## ordered Ta0.5Nb0.5C(11-20) [P-6m2], d_slab = 3.7 Å
DFT-r2SCAN results
vacuum work function: 3.90 eV